DFT results

formula	case	theory	remark	nearest-neighbour Y–S distance, charge state 0 [angstrom]	displacement of Y from the lattice site in charge state 0 [angstrom]
2H-WS$_{2}$	Y substitutional on W	r²SCAN+rVV10	this charge state isn't settled	2.56	0.02